Computed values

[r2SCAN+rVV10] OH-terminated α-cristobalite SiO₂(101) with 4.9 single Si-OH groups per nm², band of the Hf-Cl stretch of Cl bonded to Hf (mixed with the bend of OH bonded to C and Hf; one mode per cell) at the reacting site after the step O-HfCl3* + glycol → O-HfCl2(OCH2CH2OH)* + HCl (earlier: HfCl4 binds at O-H and loses Cl as HCl), 1.6 nm² cell (remark: the product may have lower forms; less sure, as it couples to atoms that were held): assigned motion's contribution to the vibrational band = 41 %